Computed values

Task: estimate the r2SCAN+rVV10 result for a surface Hf atom (bonded to 4 O, and to 5 C of the adsorbate; 0.7 Å below the adsorbate-free surface's top heavy atom) beside intact adsorbed Ru(EtCp)2 on pristine (001) facet of m-HfO2 (θ = 0.95 nm⁻²) (remark: the surface is metastable, as it has a lower form; partly dissociated, with a bond stretched by over 18%; a bond of the surface opens).
Answer: d_min(Hf–O) 1.93 Å, d_max(Hf–O) 2.23 Å, length of the shortest hafnium–carbon bond to the adsorbate 2.47 Å and longest Hf–C(ads) bond length 2.78 Å